{"formula": "V_O in low-density a-InGaZnO4 (5.24 g/cm³)", "case": "168-atom supercell, sample 6", "xc": "DD-PBE0 + transition-state theory with r²SCAN prefactors", "remark": "a learned potential made the glass; not checked against measurements; corrected for the glass's own relaxation", "log10 of the defect's diffusivity in cm²/s (at 100 °C, Fermi level at the conduction band minimum, with trapping at charge 0)": -42.5, "log10 of the defect's diffusivity in cm²/s (at 200 °C, Fermi level at the conduction band minimum, with trapping at charge 0)": -33.3, "log10 of the defect's diffusivity in cm²/s (at 300 °C, Fermi level at the conduction band minimum, with trapping at charge 0)": -27.3, "log10 of the defect's diffusivity in cm²/s (at 400 °C, Fermi level at the conduction band minimum, with trapping at charge 0)": -23.1}
{"formula": "amorphous indium gallium zinc oxide (In:Ga:Zn = 1:4:1 in atomic ratio) with interstitial hydrogen", "case": "174-atom supercell, sample 1", "xc": "HSE06 + transition-state theory with r²SCAN prefactors", "remark": "a learned potential made the glass; the activation energy is too high, to judge by measurements", "log10 of the defect's diffusivity in cm²/s (at 100 °C, Fermi level at the conduction band minimum, with trapping at charge -1)": -17.5, "log10 of the defect's diffusivity in cm²/s (at 200 °C, Fermi level at the conduction band minimum, with trapping at charge -1)": -14.1, "log10 of the defect's diffusivity in cm²/s (at 300 °C, Fermi level at the conduction band minimum, with trapping at charge -1)": -11.9, "log10 of the defect's diffusivity in cm²/s (at 400 °C, Fermi level at the conduction band minimum, with trapping at charge -1)": -10.5}
{"formula": "V_O defect in amorphous In-Ga-Zn oxide, In/Ga/Zn = 1/1/2", "case": "162-atom supercell, sample 5", "xc": "HISS + transition-state theory with r²SCAN prefactors", "remark": "a learned potential made the glass; not checked against measurements", "log10 of the defect's diffusivity in cm²/s (charge +2, at 100 °C)": -19.9, "log10 of the defect's diffusivity in cm²/s (charge +2, at 200 °C)": -15.9, "log10 of the defect's diffusivity in cm²/s (charge +2, at 300 °C)": -13.3, "log10 of the defect's diffusivity in cm²/s (charge +2, at 400 °C)": -11.6}
{"formula": "interstitial H in non-crystalline Ga-Zn oxide of metal ratio Ga:Zn = 1:5", "case": "150-atom supercell, sample 6", "xc": "HSE06 + transition-state theory with r²SCAN prefactors", "remark": "a learned potential made the glass; the activation energy is too high, to judge by measurements", "log10 of the defect's diffusivity in cm²/s (charge +1, at 100 °C)": -20.3, "log10 of the defect's diffusivity in cm²/s (charge +1, at 200 °C)": -16.4, "log10 of the defect's diffusivity in cm²/s (charge +1, at 300 °C)": -13.8, "log10 of the defect's diffusivity in cm²/s (charge +1, at 400 °C)": -12.0}
{"formula": "O-vacancy defect in an a-Ga-Zn-O film composition of Ga:Zn = 1:1 (atomic)", "case": "162-atom supercell, sample 2", "xc": "HISS + transition-state theory with r²SCAN prefactors", "remark": "a learned potential made the glass; not checked against measurements; corrected for the glass's own relaxation", "log10 of the defect's diffusivity in cm²/s (at 100 °C, Fermi level at the conduction band minimum, with trapping at charge 0)": -31.1, "log10 of the defect's diffusivity in cm²/s (at 200 °C, Fermi level at the conduction band minimum, with trapping at charge 0)": -24.9, "log10 of the defect's diffusivity in cm²/s (at 300 °C, Fermi level at the conduction band minimum, with trapping at charge 0)": -20.8, "log10 of the defect's diffusivity in cm²/s (at 400 °C, Fermi level at the conduction band minimum, with trapping at charge 0)": -18.0}